First-principles data

Zn₂CdMgS₄ (P4̄2m), -2% equibiaxial strain in (001) by PBEsol+D3(BJ) → strain-induced change in total energy 3.876 meV/atom, average in-plane stress (tensile positive) -1.452 GPa
Hf3RuIn2 (P4/mmm) by DFT (PBEsol) → bulk elastic modulus 124 GPa
FeMoCr₂ (R3̄m) by WC → magnetic moment 0.00 μ_B/atom
Zn₃PdIr₂ (Cmmm) by DFT (PBEsol) → Debye temperature (elastic) 342.7 K
GaKGeS₄ (I4̄) by DFT-LDA → Debye temperature (elastic) 256.9 K
IrPdIn (C2/m) by DFT (PBEsol) → lowest optical-branch frequency at the BZ center (negative for an imaginary mode) 58.71 cm^-1, electron-phonon coupling parameter 0.361, electron mean free path (EMFP) at 300 K 4.768 nm
ordered Ta₀.₅Nb₀.₅Mo (Pm) by r2SCAN meta-GGA → density 11.59 g/cm3, mean distance to the closest neighbouring atom 2.742 Å, a 2.844 Å, lattice parameter b 4.520 Å, c-axis lattice parameter 5.283 Å, cell angle beta (conventional cell) 100.9 degrees
KNaSeS (P3m1) by HSE06 hybrid DFT → volume 29.3 Å³ per atom
Ag₂WS₄ (silver tetrathiotungstate) (I4̄2m) by rVV10 → volume 24.7 Å³ per atom
MgZn3S2Se2 (C2) by r2SCAN meta-GGA → mean clamped-ion dielectric constant 5.367, static refractive index n(0) averaged over directions 2.317
AlGaZnSe₃Te (P1) by PET-OMAD-S (machine-learned potential) → bulk elastic modulus 38 GPa
Sn₂GeSe₃ (P3m1), -1.6% equibiaxial strain in (112̄0) by SOGGA11 (remark: doubtful: differences from other cells or methods may come from unequal k-meshes, smearings or other settings; without LO-TO splitting) → maximum zone-center phonon frequency (no LO-TO splitting) 187 cm^-1
Hf2NbC2N (I4mm) by PET-OMAD-S (machine-learned potential) → lowest optical-branch frequency at the BZ center (negative for an imaginary mode) 123.0 cm^-1
ZnTiSc (P4/nmm) by HSE06 hybrid DFT → E_form -0.21 eV/atom
HgCu₂BrCl₂I (P1) by PET-OMat-S (machine-learned potential) (remark: without LO-TO splitting) → maximum zone-center phonon frequency (no LO-TO splitting) 220 cm^-1
ZnPb₃STe₃ (R3m) by r2SCAN meta-GGA (remark: doubtful: the gap is so narrow that the bands may be inverted) → average electron effective mass 0.15 mₑ
Hf6Ag5Au (Cmm2) by DFT (PBEsol) (remark: without LO-TO splitting) → maximum zone-center phonon frequency (no LO-TO splitting) 166 cm^-1
Al₃InP₃Sb (Pmm2), +1.5% equibiaxial strain in (001) by r2SCAN meta-GGA (remark: without LO-TO splitting) → maximum zone-center phonon frequency (no LO-TO splitting) 417 cm^-1
GaIn₃Ag₄O₈ (P3̄m1) by PET-MAD-S 1.6 (machine-learned potential) → lowest optical-branch frequency at the BZ center (negative for an imaginary mode) 13.57 cm^-1, mean phonon thermal conductivity κph at a temperature of 300 K 9.199 W/(m·K), lattice thermal conductivity perpendicular to the c axis at 300 K 8.224 W/(m·K), c-axis lattice thermal conductivity at 300 K 11.15 W/(m·K), isotopically pure lattice thermal conductivity κ_pure at 300 K, averaged over x, y and z 9.242 W/(m·K)
In3Al2As4Sb (Imm2) by MS0 (remark: doubtful: it includes the strain energy of another functional's geometry) → E_form -0.33 eV/atom
Ru₂SrAs₂ (I4/mmm) by WC → mean density of states in a window of roughly ±0.2 eV centred on EF 0.359 states/eV per atom
Rb3KO2 (P-4m2) by TASK → average electron effective mass 0.45 mₑ
Ga₃RuCaLi (R3m), -0.75% equibiaxial strain in (0001) by DFT (PBEsol) (remark: without LO-TO splitting) → maximum zone-center phonon frequency (no LO-TO splitting) 344 cm^-1
Cs₃ClI₂ (P3̄m1) by PBEsol+D3 → calculated lowest direct bandgap 4.019 eV